First-principles data

[r²SCAN] PtTi2 in I4/mmm: density of states within about 0.4 eV of the Fermi level = 0.643 states/eV per atom
[PET-OMAD-S (machine-learned potential)] HfPdSi in Pnma, Bi substituting for Si, 1 in 8: substitution energy = 2.55 eV
[GGA-PBEsol] AgAu3Sn2 in Cmcm, (1 0 0) surface plane, film thickness 12.0 Å: work function = 4.22 eV
[GGA-PBEsol] Ca2Ga2Sr in I4/mmm: density of states within about 0.2 eV of the Fermi level = 0.844 states/eV per atom, shear modulus (Hill average) = 16.45 GPa, Young's modulus (Hill average) = 41.86 GPa, elastic constant C11 = 42.47 GPa, elastic constant C12 = 20.24 GPa, elastic constant C13 = 23.64 GPa
[GGA-PBEsol] Ga5As4Sb in I-4 (remark: without LO-TO splitting): top optical phonon = 258 cm-1
[MS-PBEl] BaLaPd2Sb2 in P-3m1, (11-20) surface plane, film thickness 9.1 Å: work function = 3.29 eV
[GGA-PBEsol] Ag2ZnSiS4 in Pc, I substituting for S (site 4 of 4), 1 in 16 (remark: doubtful: the k-mesh, or the interpolation on it, may be too coarse): net spin moment of the cell = 0.926 μB
[GGA-PBEsol] S2Ta, N(S) in a sheet, 7.14% N doping (remark: doubtful: the average over energy may be far from the value at the Fermi level itself, and can even change the other way): density of states within about 0.4 eV of the Fermi level = 0.322 states/eV per atom
[GGA-PBEsol] Ge2LaNi4 in I4/mcm: density of states within about 0.4 eV of the Fermi level = 0.689 states/eV per atom, shear modulus (Hill average) = 39.93 GPa, Young's modulus (Hill average) = 110.2 GPa, elastic constant C11 = 229.9 GPa, elastic constant C12 = 95.98 GPa, elastic constant C13 = 124.7 GPa
[r²SCAN] Cs2NiPt2Se4 in Fmmm, neutral V(Cs), pure-element reservoirs, 36-atom supercell: defect formation energy = 2.90 eV
[r2SCAN+SOC] Ga4ScZr in Imm2, (0 1 0) surface plane, film thickness 13.1 Å: density of states within about 0.2 eV of the Fermi level = 0.505 states/eV per atom
[HSE] Y2NCl3 in Pbcn: energy of formation = -2.32 eV/atom
[MACE-MPA-0 (machine-learned potential)] Co6Cu in C2/m, (001) surface, 7.3 Å film: surface energy = 2.69 J/m2
[PET-OMat-S (machine-learned potential)] HfMo2N3 in P6_322 (remark: without LO-TO splitting): top optical phonon = 549 cm-1
[HSE] AgLuTe2 in P-42_1m, (1 0 0) surface plane, film thickness 3.4 Å: mean distance to the nearest neighbour = 2.742 Å, distance between the film's outermost nuclei = 2.933 Å, shortest distance between two atoms = 2.642 Å
[GGA-PBEsol] Al2NiO4 in I4_1/amd, Co(Ni), sublattice concentration 1/4: lattice constant a = 5.708 Å, lattice constant c = 8.077 Å, mean distance from the doped site to its 4 nearest neighbours = 1.937 Å, change in volume per atom = 0.180 %
[r2SCAN+SOC] Ge6SiSn5 in P1, Bi(Sn) (next to 3 Ge and 1 Sn), sublattice concentration 1/10: density of states within about 0.4 eV of the Fermi level = 0.161 states/eV per atom
[SCAN+rVV10] Ga5NbSe9 in P1, well-separated dopants (remark: doubtful: it includes the strain energy of another functional's geometry): interaction energy of the pair (negative for attraction) = -0.030 eV
[r²SCAN] Au2CuSc3 in P4/mmm, (1 1 0) surface plane, film thickness 4.7 Å: density of states within about 0.2 eV of the Fermi level = 0.786 states/eV per atom
[HSE] C6CrNb4Zr in P2/m, neutral Zr(Nb) (site 2 of 2), pure-element reservoirs, 24-atom supercell (remark: not the ground state; doubtful: it includes the strain energy of another functional's geometry): defect formation energy = -0.22 eV
[GGA-PBEsol] MoN in P31c: density of states within about 0.4 eV of the Fermi level = 0.404 states/eV per atom
[PET-OMat-S (machine-learned potential)] As4Ba3Ir3NiRu2Sb2 in P1: transverse speed of sound in a polycrystal = 1.849 km/s, elastic Debye temperature = 216.7 K
[HSE12] Na3GaI4 in I4/mmm, (100) surface, 9.6 Å film: electron affinity = 2.13 eV
[HSE] IrZn8, slab cut parallel to the (100) plane, ~8 Å thick ({110} of the parent cubic lattice), outermost Zn replaced by Hg: theoretical band gap = 0.00 eV
[optB88-vdW] Zr6Al2P in P-62m: density of states within about 0.4 eV of the Fermi level = 1.027 states/eV per atom
[SCAN+rVV10] Sc2GaAl3N6 in P4mm, Ti substituting for Sc (site 1 of 2), 1 in 8 (remark: doubtful: it includes the strain energy of another functional's geometry): substitution energy = 0.52 eV
[HISS] CoMoNi2Si5 in I-4m2, (1 0 0) surface plane, film thickness 5.6 Å: density of states within about 0.2 eV of the Fermi level = 0.397 states/eV per atom
[HSE] ThCo9Si2 in I41/amd, neutral Co vacancy (10-fold site), 24-atom cell: density of states within about 0.4 eV of the Fermi level = 0.357 states/eV per atom, spin polarisation near the Fermi level = 0.29 %, net spin moment of the cell = 28.11 μB, largest spin moment on one atom = 1.932 μB
[r2SCAN+D3(BJ)-ATM] Al2OTi6 in Fm-3m, neutral V(O), pure-element reservoirs, 36-atom supercell: defect formation energy = 6.22 eV
[GGA-PBEsol] β-cristobalite-type GeO2 in I-42d, (1 1 0) surface plane, film thickness 7.2 Å: electron affinity = 5.93 eV
[HSE] Al12Ru in Im-3, neutral V(Al), 26-atom simulation cell: density of states within about 0.4 eV of the Fermi level = 0.243 states/eV per atom
[MACE-MPA-0 (machine-learned potential)] HfPd in Cmcm, Ag(Pd), sublattice concentration 1/12: substitution energy = 1.58 eV